Simulation summary

We ran r²SCAN molecular dynamics on one impact of a neutral 25 eV H atom on reconstructed amorphous SiO2 with F (perpendicular impact, aimed 0.56 Å laterally from a F atom lying 1.4 Å beneath the top and 0.92 Å from a Si atom 2.3 Å beneath the top, 0 K slab) (remark: one trajectory, not a mean; a learned potential made the glass) and found that its maximum F recoil energy in the slab is 1.04 eV.
We ran LAK on r²SCAN geometries on β-Ga2O3 (space group C2/m) doped with 3.2×10²¹ cm⁻³ Ta (8.33% substitution on the Ga sublattice) (ordered array of neutral impurities, 6 nearest-neighbor O, pure host's r2SCAN lattice, local symmetry Cs, spin-orbit coupling neglected) (remark: not checked against measurements; dopant states pin the Fermi level, so the carrier count is an estimate) and found that its total magnetic moment per dopant is 1.34 μB, its magnetisation projected onto the Ta atom is 0.95 μB and its magnetic moment on the ligands of Ta is 0.02 μB.